| Formula | Symmetry | Functional | Result |
|---|---|---|---|
| monoclinic PaTe3 | P21/m | DFT-HSE06 | sizes of the largest moments within atomic spheres (Pa) 0.71 μB |
| Ce2YN3 | Immm | DFT-HSE06 | sizes of the largest moments within atomic spheres (Ce) 0.85 μB |
| monoclinic VB2F8 | C2/c | DFT-HSE06 | sizes of the largest moments within atomic spheres (V) 2.32 μB |
| monoclinic Mo2ScNa3O6 | C2/m | DFT-HSE06 | sizes of the largest moments within atomic spheres (Mo) 1.68 μB |
| orthorhombic TiMnSr2O5 | Ima2 | DFT-HSE06 | sizes of the largest moments within atomic spheres (Mn) 3.95 μB |
| monoclinic RhMnCa2O6 | P21/m | DFT-HSE06 | sizes of the largest moments within atomic spheres (Mn) 2.70 μB; sizes of the largest moments within atomic spheres (Rh) 0.54 μB; sizes of the largest moments within atomic spheres (O) 0.11 μB |
| monoclinic ZrFeBr7 | Pc | DFT-HSE06 | sizes of the largest moments within atomic spheres (Fe) 3.88 μB; sizes of the largest moments within atomic spheres (Br) 0.20 μB |
| trigonal IrLiNaCl6 | P-31c | DFT-HSE06 | sizes of the largest moments within atomic spheres (Ir) 0.60 μB |
| triclinic C14H8Br2N2O2Re | P-1 | DFT-HSE06 | sizes of the largest moments within atomic spheres (Re) 0.34 μB |
| tetragonal SnNi5S2 | I4/mmm | DFT-HSE06 | sizes of the largest moments within atomic spheres (Ni) 0.77 μB; sizes of the largest moments within atomic spheres (S) 0.11 μB |
| triclinic C12H12Cu3N8 | P-1 | DFT-HSE06 | sizes of the largest moments within atomic spheres (Cu) 0.70 μB |
| monoclinic Ti5Te6Se2 | C2/m | DFT-HSE06 | sizes of the largest moments within atomic spheres (Ti) 0.82 μB |
| monoclinic MnAgCa2Cl8 | P2/m | DFT-HSE06 | sizes of the largest moments within atomic spheres (Mn) 4.46 μB; sizes of the largest moments within atomic spheres (Ag) 0.42 μB; sizes of the largest moments within atomic spheres (Cl) 0.13 μB |
| monoclinic Fe2P2O7 | C2/m | DFT-HSE06 | sizes of the largest moments within atomic spheres (Fe) 3.33 μB |
| monoclinic MnCa2TlCl8 | P2/m | DFT-HSE06 | sizes of the largest moments within atomic spheres (Mn) 4.50 μB; sizes of the largest moments within atomic spheres (Tl) 0.30 μB |
| triclinic CrCu2Cl6 | P-1 | DFT-HSE06 | sizes of the largest moments within atomic spheres (Cr) 2.77 μB; sizes of the largest moments within atomic spheres (Cu) 0.35 μB |